rev-vdW-DF2//r2SCAN+rVV10 run on hydroxylated α-cristobalite SiO2(101) (4.9 OH/nm², single silanols), etch step (*CH2)SiF(CH3)2 + HCl(g) → *CH3 + SiClF(CH3)2(g) (HCl breaking the last Si-C back bond), periodic slab with a lateral area of 1.63 nm² (remark: not checked against measurements) finished: adsorption energy E_ads before reaction (negative = exothermic) = -0.38 eV, net energy change from isolated reactants to isolated products = -0.65 eV, final-state energy relative to the separated reactants (products still adsorbed) = -1.03 eV, desorption energy E_des of the volatile product = 0.38 eV